DFT results

Wulff-shaped particle of tetragonal (P42/nmc) Hf0.5Zr0.5O2, bare, from bulk and surface energies alone
functional: PBEsol on r2SCAN+rVV10 geometries
remark: the same calculation in r2SCAN+rVV10 missed its lab check; rough under about 2 nm
equivalent sphere diameter below which it is more stable than the monoclinic (P21/c) phase (at that phase's density): 0.88 nm

Wulff-shaped particle of tetragonal (P42/nmc) ZrO2, with water at a chemical potential of -1.5 eV from a free molecule's energy at 0 K, from bulk and surface energies alone
functional: r2SCAN+rVV10
remark: this method missed its lab check; rough under about 2 nm
equivalent sphere diameter below which it is more stable than the monoclinic (P21/c) phase (at that phase's density): 0.67 nm